With r2SCAN+rVV10, we obtain for C16H22N2 [P-1] a rate of change of the band gap with pressure of -71.8 meV/GPa, a computed band gap volume deformation potential of 0.89 eV, a computed direct-gap volume deformation potential a_V of 0.47 eV and a bulk modulus (K) of 12.4 GPa.
With r²SCAN, we obtain for CsNdNb2O7 [Pmc21] (remark: 4f levels left out) a rate of change of the band gap with pressure of 22.6 meV/GPa, a computed band gap volume deformation potential of -1.62 eV, a computed direct-gap volume deformation potential a_V of -2.27 eV and a bulk modulus (K) of 71.4 GPa.